According to HSE06 on r²SCAN geometries, a Zn atom (with a share of the trapped electrons; neighbours O at 1.93, 2.03 and 2.35 Å; nearest metal Zn at 2.45 Å; 1.66 Å from the defect) at an O vacancy holding one H (charge -1; as H on metal; the missing O was bonded to 1 Ga and 3 Zn; nearest metals Zn at 1.7 Å, Ga at 1.9 Å, Zn at 1.9 Å, Zn at 2.0 Å and Zn at 3.5 Å) in a-Ga-Zn-O (cation ratio Ga:Zn = 1:2) (remark: such values missed their lab check; a learned potential made the glass; it may ionize in a larger cell; metals trap two of the electrons, and in HSE06 such forms are almost never as stable as charge +1) has a quadrupole coupling C_Q of ⁶⁷Zn of 32.3 MHz and a field-gradient asymmetry η of 0.45. According to r2SCAN, a Zn atom (bonded to 5 O; to 4 O without the defect; 2.57 Å from the defect) at interstitial H (charge +1; as a hydroxyl; nearest metals Zn at 2.2 Å, Zn at 2.4 Å, Zn at 2.6 Å, Zn at 2.7 Å and In at 2.8 Å) in a-In-Zn-O (cation ratio In:Zn = 1:5) (remark: such values missed their lab check; a learned potential made the glass) has a quadrupole coupling C_Q of ⁶⁷Zn of -15.9 MHz and a field-gradient asymmetry η of 0.79. At the HSE06 on r²SCAN geometries level, a Zn atom (bonded to 4 O; 3.96 Å from the defect) at an O vacancy holding one H (charge -1; as H on metal; the missing O was bonded to 2 Ga and 1 Zn; nearest metals Ga at 1.4 Å, Zn at 1.8 Å, Ga at 2.2 Å, Ga at 3.1 Å and Ga at 3.2 Å) in amorphous Ga-Zn oxide (Ga:Zn = 2:1) (remark: such values missed their lab check; a learned potential made the glass; metals trap two of the electrons) shows a quadrupole coupling C_Q of ⁶⁷Zn of 14.6 MHz. According to HSE06 on r²SCAN geometries, a Zn atom (bonded to 5 O; 3.85 Å from the defect) at an O vacancy holding one H (charge +1; as H on metal; the missing O was bonded to 3 Zn; nearest metals Zn at 1.7 Å, Zn at 1.8 Å, Zn at 2.7 Å, Zn at 2.9 Å and Zn at 3.2 Å) in a-In-Zn-O (cation ratio In:Zn = 1:2) (remark: such values missed their lab check; a learned potential made the glass) has a quadrupole coupling C_Q of ⁶⁷Zn of 11.9 MHz.